Calculated properties

compound  space group  case  functional  remark  result
unimolecular decomposition of InF₂Br(g) to InF₂(g) and Br(g)  -  -  r²SCAN-D4//ωB97X-D3(BJ)  not checked against measurements  bond dissociation energy D_0 3.09 eV
AlF* + H* → Al* + HF* on the Mo(321) surface  -  -  optB88-vdW//rev-vdW-DF2  the same calculation in rev-vdW-DF2 missed its lab check  barrier height from the separately adsorbed reactants 2.28 eV
monoclinic ZrO₂  P2₁/c  Rh_Zr center, net spin 1 μB at charge -2 and 0 μB at charge -3  HSE06 hybrid DFT  one charge is never the lowest (negative U); the host also self-traps holes; such energies were too low in their lab check  vertical optical emission energy, defect to valence band, charge -3 before capture 3.08 eV; Franck-Condon photoionization energy for hole release from charge -2 4.87 eV
fluorinated (1̄11) facet of m-HfO₂ (θ_F = 18.3 nm⁻²)  -  surface Hf atom (bonded to 4 F and 4 O; 2.2 Å below the adsorbate-free surface's top heavy atom) beside intact adsorbed Mo(CO)6, coverage 0.76 per nm²  r²SCAN on r²SCAN+rVV10 geometries  the surface is metastable, as it has a lower form; a bond of the surface opens; less sure, as electrons probably drifted into a level that the hole pulls down  net Bader charge of the core-ionized hafnium atom, core-hole charge included 2.89 e
gas-phase DEA reaction SbOBr₂ + e⁻ → SbBr₂ + O⁻  -  -  r²SCAN-D4//ωB97X-D3(BJ)  not checked against measurements  thermochemical onset at 0 K 1.62 eV
gaseous C5Me5⁺  -  triplet, cation of: pentamethylcyclopentadienyl radical  B2GP-PLYP-D3(BJ)//ωB97X-D3(BJ)  the singlet is spin-contaminated, so the true gap is probably about twice this  E_el(S = 0) − E_el(S = 1) 0.32 eV
H-covered In0.5Ga0.5P(001)-2×2  -  gain peak (mostly the scissor of PH2 bonded to P) in the infrared difference spectrum (after less before, reacting groups only, field normal to the surface, 20 cm-1 line width) of the step PH3(g) + H* → PH2* + H2(g) (at a surface P atom; with one H on each dimer), 1.3 nm² cell  r²SCAN+rVV10  not checked against measurements; the product may have lower forms  IR band strength gained per cell, quoted for a single line with the same peak height 6.9 km/mol
gas-phase dissociative ionization e⁻ + n-C6H14 → CH3CH2CH2CH2CH2⁺ (rearranged) + CH3 + 2 e⁻  -  parent molecule: hexane  PBE0-D3(BJ)//ωB97X-D3(BJ)  -  thermochemical onset at 0 K 10.58 eV
rutile TiO₂  P4₂/mnm  Coᵢ center  DD-RSH-CAM  a lower state may be missing; this method missed its lab check on levels  emission FWHM at 300 K for electron capture in charge state +3 0.72 eV
porous carbon-doped oxide (SiCOH) with a methyl-to-silicon ratio of 2:3 (Si₂₇C₁₈O₄₅H₅₄ supercell)  -  one CO2 molecule, at one cell's bottleneck, centred 2.64 Å from the nearest atom of the undisturbed glass, closest contact C to H 2.75 Å  transition-state theory on r²SCAN+rVV10  not checked against measurements; the glass is a bond-switching model; one of the path's saddles is unconfirmed, so the barrier may be too low; a lower path may be missing; uncertain by an order of magnitude or more; a real film may be far more permeable  log_10 of the 200 °C dilute-gas permeability through that cell, expressed in mol s⁻¹ m⁻¹ Pa⁻¹ -12.0; log_10 of the 400 °C dilute-gas permeability through that cell, expressed in mol s⁻¹ m⁻¹ Pa⁻¹ -12.3
V_O with 2 added H near the a-Al₂O₃/a-InGaZn₄O₇ interface  -  0.2 Å into the amorphous InGaZn4O7 from interface 2  r2SCAN meta-GGA  one site in one model; a lower structure may be missing; the passivant doesn't stay bonded at the defect; includes a wider rearrangement of the stack; not checked against measurements  total detachment energy of 2 H to free atoms, Fermi level at the valence band edge of amorphous InGaZn₄O₇ 8.50 eV; passivation energy gain relative to 2 free H atoms (positive = bound), for a midgap Fermi level in a-InGaZn₄O₇ 7.18 eV
Al6 cluster on Ag(111)  -  lowest form found, unreacted with the surface  DFT (PBEsol)  the same calculation in r2SCAN+rVV10 missed its lab check  average adatom–adatom binding energy per atom of the cluster, isolated-adatom reference (positive = attractive) 0.67 eV; energy required to detach a single atom from the cluster onto the bare surface as an isolated adatom 0.99 eV; energy per atom relative to the bulk metal 0.25 eV; E_bind per atom, free-atom reference (positive = stable) 3.56 eV; fragmentation energy into adsorbed clusters of 4 and 2 atoms 1.49 eV; fragmentation energy into adsorbed clusters of 3 and 3 atoms 1.58 eV
α-cristobalite SiO2(101) with 4.9 single silanols per nm²  -  reaction O-SiMe3* + H → O-SiMe2* + CH4 (ligand's removal by a hydrogen atom; following O-H* + SiMe3(NMe2) → O-SiMe3* + HNMe2; the grafted Si is bonded to one O of the surface), 1.63 nm² cell  transition-state theory on r²SCAN+rVV10  not checked against measurements; a lower path may exist  log10 of the gas-surface reaction rate in s⁻¹ per free site at a reactant gas pressure of 1 Torr and 100 °C -7.7; log10 of the gas-surface reaction rate in s⁻¹ per free site at a reactant gas pressure of 1 Torr and 200 °C -5.1; log10 of the gas-surface reaction rate in s⁻¹ per free site at a reactant gas pressure of 1 Torr and 300 °C -3.4; log10 of the gas-surface reaction rate in s⁻¹ per free site at a reactant gas pressure of 1 Torr and 400 °C -2.3
amorphous indium zinc oxide with an atomic In:Zn ratio of 1:2  -  O atom (bonded to 1 In and 4 Zn; to 1 In and 3 Zn without the defect; 3.77 Å from the defect) at interstitial H (charge +1; as a hydroxyl; nearest metals Zn at 2.5 Å, Zn at 2.5 Å, In at 2.7 Å, In at 2.9 Å and Zn at 3.1 Å)  r2SCAN meta-GGA  such values missed their lab check; a learned potential made the glass; includes a lasting rearrangement of the glass  nuclear quadrupole coupling constant C_Q of ¹⁷O 1.98 MHz; asymmetry parameter of the nuclear quadrupole interaction 0.55
regular C-C bond with added 2 H near the interface of SiO2 on the polar faces of 4H-SiC (model 4)  -  1.1 Å into the 4H-SiC from interface 1, the Si face, (0001), of 4H-SiC against SiO2  TASK  one site in one model; a metastable level in HSE06; the defect moves or rebonds away from this site; the same calculation in HSE06 missed its lab check  ε(+2/+1) − E_VBM, 4H-SiC 0.53 eV
bixbyite In₂O₃  Ia3̄  Oᵢ center, charge 0, C1 symmetry  PBEsol at r²SCAN's lattice  -  oxygen–oxygen bond distance in the defect centre 1.483 Å
amorphous 10:1:1 indium-gallium-zinc oxide  -  In atom (bonded to 6 O at 2.09 to 2.31 Å), defect-free, quenched sample 4  r2SCAN meta-GGA  such values missed their lab check, which had only other elements; a learned potential made the glass  ¹¹⁵In quadrupolar coupling constant C_Q -221 MHz; asymmetry parameter of the nuclear quadrupole interaction 0.83
gaseous Co(MeCp)  -  name: (methylcyclopentadienyl)cobalt  B2GP-PLYP-D3(BJ)//ωB97X-D3(BJ)  -  IE_v 6.88 eV
amorphous In-Ga-Zn oxide (In:Ga:Zn = 1:1:4)  -  O atom (bonded to 4 Zn; 3.65 Å from the defect) at an O vacancy holding one H (charge +1; as H on metal; the missing O was bonded to 2 Ga and 1 Zn; nearest metals Zn at 1.9 Å, Ga at 1.9 Å, Ga at 1.9 Å, Ga at 3.2 Å and Ga at 3.4 Å)  LAK on r²SCAN geometries  such values missed their lab check; a learned potential made the glass; the sign means little, as η is near 1  nuclear quadrupole coupling constant C_Q of ¹⁷O -2.71 MHz
ZrPtGa  P6̄2c  r2SCAN structure  r²SCAN + Boltzmann transport with a constant mean free path  this method missed its lab check; so anisotropic that a polycrystal's value can lie far from the mean  ordinary low-field Hall coefficient R_H for B ∥ a at 295 K (negative for electrons) -8.56 ×10⁻¹⁰ m³/C; ordinary weak-field Hall coefficient at 295 K with the field along the c axis (negative for electron-like carriers) -11.5 ×10⁻¹⁰ m³/C; direction-averaged ordinary low-field Hall coefficient R_H at 295 K (negative for electrons) -9.53 ×10⁻¹⁰ m³/C
solid C3H9NOSi (SMILES CC(C)=NO[SiH3])  -  molecular crystal, space group P21/c, 4 formula units per primitive cell  rev-vdW-DF2  this method missed its lab check on differences between like compounds  ZPE correction to the sublimation energy -5.0 kJ mol⁻¹
formation of cyclo[CH₂CH₂CHCHCH]* and H* from cyclo[CH₂CH₂CH₂CHCH]* on the Cu(111) facet  -  -  harmonic transition-state theory on RPBE//rev-vdW-DF2  the reactant is unbound in this method, so this means little  log10(k_1/s⁻¹), forward step, T = 200 °C -0.5; log10(k_1/s⁻¹), forward step, T = 300 °C 1.9; log10(k_1/s⁻¹), forward step, T = 400 °C 3.6
beta-Si3N4  P63/m  O on N's site next to a vacancy of N, in its lowest form at each charge  DD-r²SCAN  the pair may not be bound; not checked against measurements  lowest principal value of the defect elastic dipole, q = +2, Fermi energy at the valence-band maximum (expansion positive) -16.6 eV; middle principal elastic dipole moment at charge +2, Fermi level at VBM (sign convention: positive expands the crystal) -5.0 eV; largest elastic dipole eigenvalue at charge +2, Fermi energy at the valence-band maximum (positive if the lattice expands) 8.8 eV
clean Si₀.₇₅Ge₀.₂₅(001)-(2×1) with a_in-plane = a_Si (ε = −1.0%)  -  reaction GeH4(g) → GeH3* + H* (dissociative adsorption) at the two atoms of one dimer (bare Si and bare Si), 2.36 nm² cell  r²SCAN+rVV10  not checked against measurements; one random arrangement of the alloy  adsorption energy before reaction (negative if bound) -0.41 eV; overall reaction energy, from the separated reactants to the product -2.34 eV
the gas-phase dissociative electron attachment e⁻ + WF3Cl → WF2Cl + F⁻  -  -  PBE0-D3(BJ)//ωB97X-D3(BJ)  not checked against measurements; a ground state's spin is unsure  thermochemical onset at 0 K 1.69 eV
Zn(C₂H₅)(acac)/Co(0001) adsorption system  -  acac: acetylacetonate  r²SCAN+rVV10//rev-vdW-DF2  the same calculation in rev-vdW-DF2 missed its lab check on binding energies; a bond is so stretched that an adsorbate may be little more than its pieces; some starts fell apart, so it may be short-lived  harmonic ΔG_ads at 200 °C, 10 Pa -0.48 eV; harmonic ΔG_ads at 300 °C, 10 Pa -0.17 eV; harmonic ΔG_ads at 400 °C, 10 Pa 0.13 eV
amorphous 4:1:1 indium-gallium-zinc oxide  -  O atom (bonded to 2 In and 2 Zn; 3.39 Å from the defect) at interstitial H (charge -1; as H on metal; nearest metals Zn at 1.7 Å, In at 2.1 Å, Ga at 2.2 Å, In at 3.2 Å and In at 3.7 Å)  HSE06 on r²SCAN geometries  such values missed their lab check; a learned potential made the glass; usually not the lowest form at this charge; includes a lasting rearrangement of the glass  nuclear quadrupole coupling constant C_Q of ¹⁷O -1.28 MHz
otherwise H-covered Ge(001)-2×1  -  reaction C2H2(g) → C2H2* (addition to dangling bonds; one C atom bonds to each site) at the two atoms of one dimer (bare Ge and bare Ge), 2.56 nm² cell  transition-state theory on RPBE//r²SCAN+rVV10  r2SCAN+rVV10 missed its lab check on barriers  log10 of the gas-surface reaction rate in s⁻¹ per free site at a reactant gas pressure of 1 Torr and 300 °C 0.9; log10 of the gas-surface reaction rate in s⁻¹ per free site at a reactant gas pressure of 1 Torr and 400 °C 1.2; log10 of the gas-surface reaction rate in s⁻¹ per free site at a reactant gas pressure of 1 Torr and 500 °C 1.5
Ge–Si bond cleavage in GeH₂(OH)-SiH₃ (a cluster model of SiGe) by HF₂⁻ in aqueous solution  -  3 further explicit waters, etchant at 1 mol/L, direct path with no adduct  B3LYP-D4/C-PCM  this method missed its lab check; ωB97M-V's barriers for Ge and SiGe are far above those from measured etch rates  ΔG at 25 °C from the lower to the upper of the two points defining the ωB97M-V barrier 162.6 kJ mol⁻¹
zinc blende GaN with Lu on 50% of the cation sites  -  stress-free, one quasi-random Ga24Lu24N48 cell  HSE06 on r²SCAN+rVV10 geometries  not checked against measurements  VBM relative to wurtzite, aligned at the anions -0.08 eV; CBM relative to wurtzite CBM (aligned at the anions) -0.19 eV
pristine Cu(111) compared with an amorphous Si₃N₄ surface carrying 4.3 NH₂ and 4.3 NH groups per nm²  -  initial uptake of tetrakis(tert-butoxo)hafnium after the inhibitor acetylacetone (enol) (100 Pa; a layer with a one-molecule gap in each cell wherever it stays), precursor at 10 Pa  transition-state theory on rev-vdW-DF2//r²SCAN+rVV10 (no better than guessing on published processes)  this method missed its lab check on sticking probabilities; first steps on ideal surfaces, not a film's selectivity; one patch of a glass that a learned potential made; the limits are for a further step that takes 1 s or no time; the slab has a lower form; this approach missed its lab check on selectivity; uptake on Cu(111) may be too high  lower limit of the common logarithm of the Cu(111)-to-Si₃N₄ uptake-rate ratio at 250 °C -3.2; lower limit of the common logarithm of the Cu(111)-to-Si₃N₄ uptake-rate ratio at 350 °C -4.1; upper limit of the log10 uptake-rate ratio Cu(111)/Si₃N₄ at 250 °C -0.3; upper limit of the log10 uptake-rate ratio Cu(111)/Si₃N₄ at 350 °C 0.2
Si(110) surface with its remaining dangling bonds terminated by H  -  reaction SnCl2(g) → SnCl2* (addition to dangling bonds; the Sn atom bridges the two sites) at two bonded surface atoms (bare Si and bare Si), 1.25 nm² cell  transition-state theory on HSE06-D3(BJ)//r²SCAN+rVV10 with a CCSD(T) cluster correction  r2SCAN+rVV10 missed its lab check on barriers; a barrierless path may exist; a lower path may exist  log10 of the gas-surface reaction rate in s⁻¹ per free site at a reactant gas pressure of 1 Torr and 800 °C 4.3; log10 of the gas-surface reaction rate in s⁻¹ per free site at a reactant gas pressure of 1 Torr and 1000 °C 3.9; log10 k (s⁻¹) for barrier crossing from the adsorbed state, 400 °C 10.8; log10 k (s⁻¹) for barrier crossing from the adsorbed state, 600 °C 11.2; log10 k (s⁻¹) for barrier crossing from the adsorbed state, 800 °C 11.4; log10 k (s⁻¹) for barrier crossing from the adsorbed state, 1000 °C 11.6